When the (001) facet of Nb2VC2 (space group C2/m) (d_slab = 5.5 Å) is calculated with v2-sregTM, the computed VBM–CBM gap is 0.00 eV.